[r²SCAN] low-density a-InGaZnO4 model with ρ = 5.53 g·cm⁻³, Ga atom (bonded to 4 O at 1.84 to 1.97 Å), defect-free, melt-quenched sample 5 (remark: such values missed their lab check; a learned potential made the glass): ⁷¹Ga quadrupole coupling constant (C_Q) = -23.5 MHz, EFG asymmetry parameter η = 0.80